DFT results

Calculations on Cu2 S2 Se1 Si1 (space group Cc, #9) with DFT (r2SCAN) yield an atomic volume of 18.4 Å³ per atom.

Calculations on Ni7 Re1 (space group Fm-3m, #225) with SevenNet-0 (machine-learned potential) yield an atomic volume of 11.3 Å³ per atom.